We ran GGA-PBEsol on the band of the skeletal bend at O bonded to C and Hf (mixed with the skeletal bend at Hf bonded to five O; rock of CH3 bonded to C; 2 modes per cell) at the reacting site after the step O-H* + Hf(OEt)4 → O-Hf(OEt)3* + EtOH on low-cristobalite SiO2(101) (single-silanol coverage: 4.9 nm⁻²) (1.6 nm² cell) (remark: such values missed their lab check in r2SCAN+rVV10; the product may have lower forms) and found that its ω_harm (intensity-weighted mean) is 398 cm-1.